Simulation summary

- 2H-stannic sulfide, 2D form, layer count 2: PBEsol+D3 conduction band minimum below the vacuum level 5.19 eV; vs experiment: SnS2 (P-3m1): electron affinity 4.16 eV (single crystal, 300 K, slight surface contamination, possible band bending, XPS and IPES)
- Nb₃CN₂(112̄0) slab (P6̄m2), thickness t = 4.5 Å: SevenNet-l3i5 (machine-learned potential) surface energy σ 2.72 J/m2
- monoclinic diarsenic triselenide (P2₁/c), 2D form, 1-layer: PBE+D3(BJ) cleavage energy E_cl 0.43 J/m2
- wurtzite ZnTe (P63mc): SevenNet-l3i5 (machine-learned potential) formation energy from the elements -0.48 eV per atom; vs experiment: ZnTe (F-43m): formation enthalpy -28.1 kcal/mol (298 K)
- NiMoP₂ (P6₃/mmc), Nb substituting for Mo (Nb_{Mo}), 1/8 substitution: DFT-PBE DOS within ~0.4 eV of E_F 0.334 states/eV per atom
- cotunnite-type barium dichloride(010) slab, thickness t = 9.4 Å: DFT-r2SCAN mean NN distance 3.042 angstrom, slab thickness d between the centres of the outermost atoms 7.989 angstrom, minimum interatomic distance 2.979 angstrom
- ζ′-Au₅Sn, neutral Sn-site vacancy (V_{Sn}), supercell size: 24 atoms, chemical potential limit: Au-rich: PET-OMat-S (machine-learned potential) formation energy 0.51 eV
- Ge₂SiN₄ (Cc), neutral Ge-site vacancy (V_{Ge}) (site 1 of 2), 28 atoms per supercell, pure elements as reference: SevenNet-l3i5 (machine-learned potential) formation energy 8.07 eV
- Zr₂TaC₂N(001) slab (I4/mmm), thickness t = 20.5 Å: DFT-r2SCAN calculated energy band gap 0.00 eV
- FeGeSi(010) slab (Ima2), thickness t = 8.5 Å: SevenNet-0 (machine-learned potential) surface energy σ 1.02 J/m2
- ullmannite-type NiSbSe: DFT-PBEsol DOS within ~0.4 eV of E_F 0.452 states/eV per atom
- CuCrS2 (R3m), Te substituting for S (4-fold site), 1 in 14: AM05 (remark: doubtful: it includes the strain energy of another functional's geometry) substitutional energy 1.54 eV